Computed values

Crystal  Symmetry  Functional  Calculated band gap [eV]
triclinic C₁₂H₁₃ClO₄  P1̄, triclinic  DFT-HSE06  3.87